## NbRuO<sub>4</sub> (Cmmm), -1% equibiaxial strain in (010)
PET-MAD-S 1.6 (machine-learned potential) results
strain energy: 4.146 meV/atom
avg. in-plane stress (+ = tension): -6.137 GPa

## Mg<sub>14</sub>CuMnO<sub>16</sub> (P4/mmm), -1.6% equibiaxial strain in (001)
MACE-MPA-0 (machine-learned potential) results
strain energy: 4.283 meV/atom
avg. in-plane stress (+ = tension): -4.575 GPa

## Al<sub>4</sub>PAs<sub>3</sub> (Amm2), (001) biaxial strain, ε<sub>∥</sub> = -2.4%, ε<sub>⊥</sub> = 0
MACE-MPA-0 (machine-learned potential) results
strain energy: 16.18 meV/atom
avg. in-plane stress (+ = tension): -4.972 GPa

## CaAu5 (F-43m), -3% biaxial strain in the (111) plane, other dimensions held
CHGNet 0.3.0 (machine-learned potential) results
strain energy: 26.17 meV/atom
avg. in-plane stress (+ = tension): -7.651 GPa

## BiSbTe3, sheet, +1.5% biaxial strain in its plane
GGA-PBEsol results
strain energy: 2.958 meV/atom
mean in-plane 2D stress (positive = tensile): 1.065 N/m

## HfTiZr2O8 (I-42m), +3% biaxial strain in the (100) plane
PET-OMAD-S+D3(BJ) (machine-learned potential) results
strain energy: 20.96 meV/atom
avg. in-plane stress (+ = tension): 9.609 GPa

## SnGe<sub>4</sub>SSe<sub>4</sub> (C2/m), +0.5% equibiaxial strain in (001)
PET-OMAD-S (machine-learned potential) results
strain energy: 0.354 meV/atom
avg. in-plane stress (+ = tension): 0.495 GPa

## PbSi<sub>4</sub>C<sub>4</sub>Sn (P3m1), +2.4% equibiaxial strain in (0001)
rev-vdW-DF2 results
remark: doubtful
strain energy: 17.00 meV/atom

## HfZrTaO<sub>6</sub> (P3m1), +1.12% shear deformation between [11-20] and [0001]
PET-MAD-S 1.6 (machine-learned potential) results
strain energy: 0.782 meV/atom
shearing stress: 2.135 GPa

## RbCdSb (P4/nmm), +1.2% equibiaxial strain in (001)
LDA results
strain energy: 1.606 meV/atom
avg. in-plane stress (+ = tension): 0.649 GPa

## CaMgCl4 (C2/m), +1% uniaxial strain along [010]
PET-OMAD-S+D3(BJ) (machine-learned potential) results
strain energy: 0.362 meV/atom
uniaxial stress (tension positive): 0.492 GPa

## rutile SnO2 (P42/mnm), +1.5% biaxial strain in the (001) plane, other dimensions held
rigid-ion Morse (force field) results
strain energy: 7.896 meV/atom
avg. in-plane stress (+ = tension): 6.771 GPa

## HfWO<sub>5</sub> (Pmn2<sub>1</sub>), -2% equibiaxial strain in (010)
PET-OMat-S (machine-learned potential) results
strain energy: 14.70 meV/atom
avg. in-plane stress (+ = tension): -8.296 GPa

## BaCaTi<sub>2</sub>O<sub>6</sub> (I-42m), +3.6% equibiaxial strain in (100)
GGA-PBEsol results
remark: doubtful
strain energy: 32.95 meV/atom

## Ca<sub>2</sub>SnPBr<sub>3</sub> (P4/mmm), +1.5% uniaxial deformation along [100]
SevenNet-l3i5 (machine-learned potential) results
strain energy: 1.318 meV/atom
uniaxial stress (tension positive): 0.926 GPa

## YScInN<sub>3</sub> (P3m1), +1.5% shear deformation between [11-20] and [1-100]
PET-OMat-S (machine-learned potential) results
strain energy: 1.011 meV/atom
shearing stress: 1.636 GPa

## CoPt<sub>2</sub>Ni<sub>3</sub>Si<sub>6</sub> (P4mm), (001) biaxial strain, ε<sub>∥</sub> = +1%, ε<sub>⊥</sub> = 0
SevenNet-l3i5 (machine-learned potential) results
strain energy: 2.234 meV/atom
avg. in-plane stress (+ = tension): 2.835 GPa

## Ge3Si2 (R3m), +3% biaxial strain in the (100) plane, other dimensions held
GFN1-xTB (tight binding) results
strain energy: 21.15 meV/atom
avg. in-plane stress (+ = tension): 4.364 GPa

## ZrS2, sheet, +2% biaxial strain in its plane
GGA-PBE results
strain energy: 8.361 meV/atom
mean in-plane 2D stress (positive = tensile): 1.652 N/m

## Bi<sub>4</sub>PO<sub>4</sub>I (C2/m), +2% equibiaxial strain in (010)
SevenNet-l3i5 (machine-learned potential) results
strain energy: 4.031 meV/atom
avg. in-plane stress (+ = tension): 1.514 GPa

## HfZrSnGeO<sub>8</sub> (Pm), -0.5% uniaxial deformation along [001]
PET-OMat-S (machine-learned potential) results
strain energy: 0.142 meV/atom
uniaxial stress (tension positive): -0.739 GPa

## CoNiSi<sub>4</sub> (R-3m), +1% equibiaxial strain in (0001)
GFN1-xTB (tight binding) results
strain energy: 1.803 meV/atom
avg. in-plane stress (+ = tension): 1.885 GPa

## MoSnSi (P3<sub>2</sub>12), -3% equibiaxial strain in (0001)
MACE-MPA-0 (machine-learned potential) results
strain energy: 27.24 meV/atom
avg. in-plane stress (+ = tension): -10.07 GPa

## LaLuO<sub>3</sub> (P3m1), (0001) biaxial strain, ε<sub>∥</sub> = +2.4%, ε<sub>⊥</sub> = 0
GGA-PBE results
strain energy: 16.51 meV/atom
avg. in-plane stress (+ = tension): 7.366 GPa

## Ga<sub>5</sub>AlN<sub>6</sub> (P3m1), -3.6% equibiaxial strain in (10-10)
r²SCAN results
strain energy: 38.74 meV/atom
avg. in-plane stress (+ = tension): -15.83 GPa

## rutile TiO<sub>2</sub> (P4<sub>2</sub>/mnm), -1.5% equibiaxial strain in (001)
SevenNet-l3i5 (machine-learned potential) results
strain energy: 4.924 meV/atom
avg. in-plane stress (+ = tension): -4.997 GPa

## K<sub>2</sub>AgVSe<sub>4</sub> (Fddd), (001) biaxial strain, ε<sub>∥</sub> = -3%, ε<sub>⊥</sub> = 0
SevenNet-0 (machine-learned potential) results
strain energy: 7.405 meV/atom
avg. in-plane stress (+ = tension): -1.419 GPa

## Hf<sub>3</sub>Zr<sub>2</sub>C<sub>4</sub>N (Cm), -2% equibiaxial strain in (100)
GGA-PBEsol results
remark: doubtful
strain energy: 18.32 meV/atom

## CdHgSe<sub>2</sub> (P3m1), -0.75% uniaxial deformation along [1-100]
GGA-PBE results
strain energy: 0.218 meV/atom
uniaxial stress (tension positive): -0.277 GPa

## Hf2TiSiO8 (I-4m2), +1.2% uniaxial strain along [110]
PET-OMat-S (machine-learned potential) results
strain energy: 0.781 meV/atom
uniaxial stress (tension positive): 1.774 GPa

## W2ZrS6 (P3m1), -1.5% biaxial strain in the (0001) plane, other dimensions held
PBE+D3(BJ) results
strain energy: 7.215 meV/atom
avg. in-plane stress (+ = tension): -4.167 GPa

## Ge<sub>2</sub>SiN<sub>4</sub> (Cc), -4.5% equibiaxial strain in (010)
SevenNet-0 (machine-learned potential) results
strain energy: 59.83 meV/atom
avg. in-plane stress (+ = tension): -20.50 GPa